First-principles data

At the r²SCAN+rVV10, averaged at 300 K level, triclinic NbSe$_2$I$_2$ [P$\bar{1}$, No. 2] shows a mean hole mass of 1.92 mₑ.

According to r²SCAN, averaged at 300 K, cadmium metagermanate ilmenite has a mean hole mass of 3.03 mₑ.

According to r²SCAN+D4, averaged at 300 K, rhombohedral AgCuTeBr$_6$ [R3, No. 146] has a mean hole mass of 3.10 mₑ.

At the r²SCAN+D4, averaged at 300 K level, HfSeS2 [P21/m] shows a mean hole mass of 0.64 mₑ.

According to a calculation of effective masses (r²SCAN on HSE06's structure, without spin-orbit coupling), rhombohedral zinc orthotellurate [R3, No. 146] has a mean hole mass of 3.62 mₑ, a density-of-states mass of the electrons of 0.26 mₑ, an electron mass in the lightest direction of 0.26 mₑ, an electron mass in the heaviest direction of 0.27 mₑ, an electrons' distance to the next band at their edge of 4.40 eV and a density-of-states mass of the holes of 7.39 mₑ.

According to r²SCAN, averaged at 300 K, hexagonal SiI [P6$_3$/mmc, No. 194] has a mean hole mass of 0.93 mₑ.

At the a calculation of effective masses (r²SCAN on HSE06's structure, without spin-orbit coupling) level, SrAcAlGeO6 [F-43m] shows a mean hole mass of 1.76 mₑ, a density-of-states mass of the electrons of 0.34 mₑ, an electron mass in the lightest direction of 0.35 mₑ, an electron mass in the heaviest direction of 0.35 mₑ, an electrons' distance to the next band at their edge of 1.65 eV and a density-of-states mass of the holes of 5.24 mₑ.

At the r²SCAN, averaged at 300 K level, rhombohedral LuAuO$_2$ [R$\bar{3}$m, No. 166] shows a mean hole mass of 0.68 mₑ.

According to r²SCAN, averaged at 300 K, monoclinic Li$_5$TaO$_5$ [C2/m, No. 12] has a mean hole mass of 2.01 mₑ.

At the r²SCAN+rVV10, averaged at 300 K level, rhombohedral BaZr$_2$SnO$_6$ [R3m, No. 160] shows a mean hole mass of 1.26 mₑ.

At the a calculation of effective masses (r²SCAN on HSE06's structure, without spin-orbit coupling) level, rhombohedral GaAlO$_3$ [R32, No. 155] shows a mean hole mass of 2.69 mₑ, a density-of-states mass of the electrons of 0.34 mₑ, an electron mass in the lightest direction of 0.34 mₑ, an electron mass in the heaviest direction of 0.37 mₑ, an electrons' distance to the next band at their edge of 3.65 eV and a density-of-states mass of the holes of 7.98 mₑ.

According to r²SCAN, averaged at 300 K, PbBi2Nb2O9 [I4/mmm] has a mean hole mass of 0.88 mₑ.

According to r²SCAN, averaged at 300 K, ZnGaON [Pmc21] has a mean hole mass of 1.01 mₑ.

Experimentally, SnS (Pnma) has a hole mass of 0.95 m_e (orthorhombic, density-of-states) and an electron mass of 0.45 m_e (orthorhombic, density-of-states). At the a calculation of effective masses (r²SCAN on HSE06+D3's structure, without spin-orbit coupling) level, orthorhombic tin monosulfide [Pnma, No. 62] shows a mean hole mass of 0.28 mₑ, a density-of-states mass of the electrons of 0.53 mₑ, an electron mass in the lightest direction of 0.15 mₑ, an electron mass in the heaviest direction of 0.33 mₑ, an electrons' distance to the next band at their edge of 0.85 eV and a density-of-states mass of the holes of 0.63 mₑ.

According to r²SCAN+rVV10, averaged at 300 K, Ba3LaP3 [R3c] has a mean hole mass of 0.59 mₑ.

According to r²SCAN+rVV10, averaged at 300 K, hexagonal KGeAs [P6$_3$mc, No. 186] has a mean hole mass of 0.37 mₑ.

At the a calculation of effective masses (r²SCAN on HSE06+D3's structure, without spin-orbit coupling) level, orthorhombic NaCaBi [Pnma, No. 62] shows a mean hole mass of 0.43 mₑ, a density-of-states mass of the electrons of 0.16 mₑ, an electron mass in the lightest direction of 0.13 mₑ, an electron mass in the heaviest direction of 0.22 mₑ, an electrons' distance to the next band at their edge of 0.25 eV and a density-of-states mass of the holes of 0.61 mₑ.

According to r²SCAN, averaged at 300 K, NaBiS2 [Fd-3m] has a mean hole mass of 1.80 mₑ.

According to r²SCAN, averaged at 300 K, TlIn2Br3 [Cmcm] has a mean hole mass of 0.40 mₑ.

According to a calculation of effective masses (r²SCAN on HSE06's structure, without spin-orbit coupling), rhombohedral Zn$_2$ScGaO$_5$ [R3m, No. 160] has a mean hole mass of 2.47 mₑ, a density-of-states mass of the electrons of 0.34 mₑ, an electron mass in the lightest direction of 0.33 mₑ, an electron mass in the heaviest direction of 0.40 mₑ, an electrons' distance to the next band at their edge of 2.27 eV and a density-of-states mass of the holes of 5.01 mₑ.

At the r²SCAN, averaged at 300 K level, hexagonal NaSnN [P6$_3$mc, No. 186] shows a mean hole mass of 1.14 mₑ.

At the r²SCAN+rVV10, averaged at 300 K level, rhombohedral NaNbN$_2$ [R$\bar{3}$m, No. 166] shows a mean hole mass of 0.40 mₑ.

At the a calculation of effective masses (r²SCAN on HSE06's structure, without spin-orbit coupling) level, orthorhombic LiMg$_3$SiAs [Pmm2, No. 25] shows a mean hole mass of 0.42 mₑ, a density-of-states mass of the electrons of 0.28 mₑ, an electron mass in the lightest direction of 0.27 mₑ, an electron mass in the heaviest direction of 0.34 mₑ, an electrons' distance to the next band at their edge of 0.60 eV and a density-of-states mass of the holes of 1.37 mₑ.

According to r²SCAN, averaged at 300 K, orthorhombic LiCaSb [Pnma, No. 62] has a mean hole mass of 0.29 mₑ.

According to r²SCAN+rVV10, averaged at 300 K, monoclinic K$_2$AgIn$_3$Se$_6$ [C2/c, No. 15] has a mean hole mass of 1.27 mₑ.

At the r²SCAN+rVV10, averaged at 300 K level, monoclinic InSb$_2$S$_4$Cl [C2/m, No. 12] shows a mean hole mass of 1.30 mₑ.

At the r²SCAN+rVV10, averaged at 300 K level, hexagonal Ag$_2$ZnTeI$_2$ [P6$_3$mc, No. 186] shows a mean hole mass of 1.02 mₑ.

At the r²SCAN, averaged at 300 K level, triclinic HgPSe$_2$S [P$\bar{1}$, No. 2] shows a mean hole mass of 0.97 mₑ.

At the r²SCAN+D4, averaged at 300 K level, orthorhombic LuHgSeBr [Cmcm, No. 63] shows a mean hole mass of 0.61 mₑ.

According to a calculation of effective masses (r²SCAN on HSE06's structure, without spin-orbit coupling), orthorhombic strontium niobium oxynitride [Ima2, No. 46] has a mean hole mass of 0.54 mₑ, a density-of-states mass of the electrons of 0.76 mₑ, an electron mass in the lightest direction of 0.17 mₑ, an electron mass in the heaviest direction of 8.75 mₑ, an electrons' distance to the next band at their edge of 0.34 eV and a density-of-states mass of the holes of 2.06 mₑ.

At the r²SCAN, averaged at 300 K level, rhombohedral Cs$_2$Tl$_2$V$_2$O$_7$ [R$\bar{3}$m, No. 166] shows a mean hole mass of 0.99 mₑ.

At the a calculation of effective masses (r²SCAN on HSE06's structure, without spin-orbit coupling) level, Ba2PbTeO6 [R-3] shows a mean hole mass of 0.98 mₑ, a density-of-states mass of the electrons of 0.97 mₑ, an electron mass in the lightest direction of 0.47 mₑ, an electron mass in the heaviest direction of 0.47 mₑ, an electrons' distance to the next band at their edge of 2.14 eV and a density-of-states mass of the holes of 2.73 mₑ.